Calculated properties

1. rhombohedral magnesium selenide in R3m, uniaxial [1-100] strain of +1.6%: r²SCAN lowest zone-center optical phonon frequency (negative if imaginary) 52.55 cm-1, orientation-averaged phonon thermal conductivity at room temperature 20.58 W m⁻¹ K⁻¹, lattice thermal conductivity perpendicular to the c axis at room temperature 21.23 W m⁻¹ K⁻¹, lattice thermal conductivity in the c direction at room temperature 19.28 W m⁻¹ K⁻¹, isotopically pure lattice thermal conductivity κ_pure at room temperature, averaged over x, y and z 22.74 W m⁻¹ K⁻¹
2. trigonal Ga5AlSb5As in P3m1: MN12-SX calculated energy band gap 0.59 eV
3. trigonal WMoS3Te in P3m1: optPBE-vdW (remark: without LO-TO splitting) top zone-centre optical mode 433 cm-1
4. trigonal TaNb3V2C3 in P3m1: rVV10 (remark: doubtful: it includes the strain energy of another functional's geometry) E_f -0.44 eV atom⁻¹
5. monoclinic BaSrAg2S2Se in Cm, pressure: 1 GPa: PBEsol (remark: without LO-TO splitting) top zone-centre optical mode 271 cm-1
6. monoclinic GaY2ScN4 in Cm: r2SCAN+rVV10 electron effective mass m* 0.34 m0
7. tetragonal ordered Al0.25Ga0.75Y in P4/mmm: PBEsol elastic tensor component C33 91.87 GPa, elastic tensor component C44 60.57 GPa, ν_H 0.281, isotropic aggregate V_P 4.609 km/s, isotropic aggregate V_S 2.544 km/s, elastic-constant Debye temperature T_D 300.8 K
8. orthorhombic Rb2Li2ZrTe4 in C222: r²SCAN average ε_∞ 4.437, mean long-wavelength refractive index 2.107
9. hexagonal CaAuSb in P6_3mc, uniaxial [1-100] strain of -2.4%: PET-OMat-S (machine-learned potential) energy relative to the unstrained structure 3.755 meV per atom, longitudinal stress in uniaxial tension (+) or compression (−) -1.982 GPa
10. trigonal Zr2CN4 in P-3m1: r²SCAN elastic-constant Debye temperature T_D 378.1 K
11. rhombohedral In3Al2AsSb4 in R3m, pressure: 1.5 GPa: PBEsol lowest zone-center optical phonon frequency (negative if imaginary) 25.25 cm-1
12. monoclinic Sn3S2Se4 in Cm: rVV10 E_f -0.36 eV atom⁻¹